compound	space group	system	theory	volume [Å³ per atom]
Ta2WC3	P-6m2, No. 187	-	DFT-r2SCAN	10.9
Sr5In	P21/c, No. 14	-	DFT-r2SCAN	49.5
Ac2SbTe	P4/mmm, No. 123	-	r2SCAN+rVV10	37.9
Li2CaAl2O2N2	P42/m	-	DFT-HSE06	10.6
La2CeYTi2O10	Pm, No. 6	-	DFT-r2SCAN	14.8
K2SbOF5	P21/m, No. 11	-	DFT-r2SCAN	15.4
Ta2Nb2C3As	P63/mmc	-	DFT-r2SCAN	12.6
Ca4MgPt3	I4/mcm, No. 140	-	DFT-r2SCAN	22.5
HoNiGe3	Cmmm, No. 65	-	DFT-r2SCAN	17.6
Zn2Al	I4/mmm	-	DFT-r2SCAN	14.9
La3Cu3P4	R-3m, No. 166	-	DFT-r2SCAN	20.6
TiRu2O6	Cmmm, No. 65	-	DFT-r2SCAN	10.5
MgPtMoO6	P312, No. 149	-	DFT-r2SCAN	11.1
BSe	P-3m1, No. 164	-	vdW-DF-cx	16.3
BaIr8Ga6Bi2	P4/mmm	-	DFT-r2SCAN	17.6
Ba2LaZr3AsO8	Pmma	-	DFT-r2SCAN	16.4
ScPtP	F-43m, No. 216	-	DFT-r2SCAN	18.0
BeGe2B2O8	I41/acd, No. 142	-	DFT-r2SCAN	7.7
hexagonal Ni3In	-	-	r2SCAN+rVV10	12.5
ZrVGe	P4/nmm, No. 129	-	DFT-r2SCAN	17.0
Li2TiB4	R-3m, No. 166	-	DFT-r2SCAN	10.4
Zn6Al10B	R3m	-	DFT-r2SCAN	15.1
HPO3	P21	-	r2SCAN+U+rVV10	10.7
Rb6Bi7Te14	P-3m1, No. 164	-	r2SCAN+rVV10	37.8
Ba3TiO5	I4/mcm	-	DFT-PBEsol	17.1
Ti3B8O6N8	P-3, No. 147	-	r2SCANh	10.4
Tl2Sr11Zn23O36	P1, No. 1	-	DFT-HSE06	12.6
Os35Cu	P-6m2, No. 187	no spin	DFT-r2SCAN	14.0
BiMg3Al5Te9	P1, No. 1	-	r2SCAN+rVV10	32.2
Li9RhPt6Al20	C2/m	-	BEEF-vdW	14.4
Zn4Ti3Ge3O16	P-1, No. 2	-	DFT-r2SCAN	10.9
Hf3CuBe5	P-62m, No. 189	-	DFT-r2SCAN	13.4